DFT results

We ran HSE06+D3(BJ) on an S vacancy with added O near the interface of amorphous SiO2 on monolayer MoS2 (1.5 Å into the monolayer MoS2 from interface 1) (remark: one site in one model; not checked against measurements) and found that its E_pass with O2 molecules, EF at midgap of monolayer MoS2, negative means exothermic is -4.12 eV and its passivation reaction energy (negative if exothermic) from H2O, releasing H2 (Fermi level at mid-gap of monolayer MoS2) is -1.50 eV.